Simulation summary

elementary step CoH(PF3)4* → CoH(PF3)3* + PF3* over the Si termination of CoSi2(111) covered by an additional 16.1 Si atoms per nm², 1.49 nm² cell by r²SCAN+rVV10//rev-vdW-DF2 (remark: the same calculation in rev-vdW-DF2 missed its lab check on clean surfaces' barriers; the barrier may be too high, as the path starts above the reactants' lowest state; the saddle is mainly another motion than the bond's breaking) => Ea from the adsorbed reactant 0.83 eV, transition-state energy relative to the gas-phase reactant 0.27 eV, ETS(covered) − ETS(clean), both relative to the gas phase -1.02 eV